Simulation summary

## hexagonal diamond elemental silicon (112̄0) surface (P6₃/mmc, #194), 7.7 Å layer with hydrogen surface passivation
HSE06@PBE results
E_vac − E_CBM: 2.96 eV

## rubidium tetrahydridoborate, (001) slab, thickness t ≈ 10 Å (ordered-cell indices)
DFT (r2SCAN) results
E_vac − E_CBM: 0.48 eV

## GeSb₂SeTe₃ (R3m, #160), ultrathin sheet, 1 ML
optB88-vdW results
remark: doubtful
E_vac − E_CBM: 5.25 eV

## Ga₆AsP₂Sb₃ (101̄0) surface (P31m, #157), 18.7 Å slab
DFT-PBE results
E_vac − E_CBM: 4.24 eV

## cuprite red copper oxide (111) surface, 5.0 Å slab
PBEsol+D3 results
E_vac − E_CBM: 4.56 eV
observed: Cu2O (Pn-3m): electron affinity 3.1 eV (approximate value)

## pyrite-type zinc diselenide (110) surface (Pa3̄, #205), 4.4 Å slab
DFT-PBE results
E_vac − E_CBM: 4.22 eV

## MgHf₂O₅ (001) surface (Cmcm, #63), 10.4 Å slab
rSCAN results
E_vac − E_CBM: 1.58 eV

## thortveitite-type Mg2As2O7 (C2/m), (110) surface, 5.1 Å film
DFT-PBE results
E_vac − E_CBM: 4.24 eV

## GeSb2Te4, Bi substituting for Sb (site 1 of 2) in a sheet, 1 in 8
WC results
remark: doubtful
E_vac − E_CBM: 4.34 eV

## SnO (Pmn21), sheet, 3 layers
revTPSS results
E_vac − E_CBM: 3.43 eV
observed: SnO (P4/nmm): electron affinity 3.8 eV (printed film about 4 nm thick, UPS)

## CuPt-ordered Ga₂AsSb (112̄0) surface (R3m, #160), 6.4 Å slab
DFT-PBE results
E_vac − E_CBM: 4.61 eV

## Sb2Se2Te (R3m), sheet, 1 layer
PBE+D3(BJ) results
remark: doubtful
E_vac − E_CBM: 4.16 eV

## β-YPS (110) surface (C2/m, #12), 5.4 Å slab
r²SCAN+rVV10 results
E_vac − E_CBM: 2.07 eV

## Ga3Te2Se (Cm), sheet, 1 layer
PBEsol+D3(BJ) results
E_vac − E_CBM: 3.65 eV

## disilver sulfide (010) surface (Cmcm, #63), 13.9 Å slab
vdW-DF-cx results
E_vac − E_CBM: 4.64 eV
observed: Ag2S (P21/c): electron affinity 3.66 eV

## MgBe₃O₄ (010) surface (Cm, #8), 4.3 Å slab
PBE0@PBE results
E_vac − E_CBM: 1.54 eV

## MgHg2Te3 (I-4m2), (100) surface, 4.6 Å film
HSE06@PBE results
E_vac − E_CBM: 3.53 eV

## Mg₄CdS₅ (100) surface (I4̄m2, #119), 8.1 Å slab
PW91 results
E_vac − E_CBM: 3.19 eV

## InGaSb₂ (112̄0) surface (P3m1, #156), 4.5 Å slab
DFT-PBEsol results
E_vac − E_CBM: 3.82 eV

## Hf₃SnSe₂S₆, neutral missing Se atom (VSe) in a sheet, supercell of 36 atoms
hybrid DFT (HSE06) results
E_vac − E_CBM: 5.22 eV

## indium monophosphide, (110) slab, roughly 8 Å in thickness, outermost P sites occupied by As
BLYP results
E_vac − E_CBM: 3.53 eV

## In₃Al₂PAs₄ (112̄0) surface (R3m, #160), 6.3 Å slab
DFT-PBEsol results
E_vac − E_CBM: 4.60 eV

## GaScO₃ (001) surface (C2/m, #12), 11.7 Å slab
DFT-PBE results
E_vac − E_CBM: 4.06 eV

## Ga2O3, (100) film, about 12 Å thick
DFT-PBE results
E_vac − E_CBM: 4.72 eV

## In2AlAs3 (Cc), (010) surface, 6.4 Å film
DFT-PBEsol results
E_vac − E_CBM: 4.57 eV

## CsRbCu₂O₄ (010) surface (Amm2, #38), 7.6 Å slab
rSCAN results
E_vac − E_CBM: 3.38 eV

## chalcopyrite copper indium disulfide (110) surface (I4̄2d, #122), 3.9 Å slab
DFT-PBE results
E_vac − E_CBM: 4.05 eV
observed: CuInS2 (chalcopyrite, I-42d): electron affinity 4.04 eV

## GeBiSbTe₄ (R3m, #160), ultrathin sheet, 2-layer slab
DFT-PBEsol results
remark: doubtful
E_vac − E_CBM: 4.33 eV

## thorium oxide selenide (100) surface (P4/nmm, #129), 8.0 Å slab
hybrid DFT (HSE06) results
E_vac − E_CBM: 2.44 eV

## LiPbOI (010) surface (C2/m, #12), 4.1 Å slab
HSE06@PBE results
E_vac − E_CBM: 1.94 eV

## alpha-cristobalite silicon(IV) oxide (001) surface, 5.3 Å slab
r²SCAN+D4 results
E_vac − E_CBM: 4.06 eV
observed: SiO2 (amorphous): electron affinity 0.9 eV (300 K, approximate)

## rutile (titanium(IV) oxide), (100) face, 6.9 Å slab
hybrid DFT (HSE06) results
E_vac − E_CBM: 5.08 eV
observed: TiO2 (rutile, P42/mnm): electron affinity 4 eV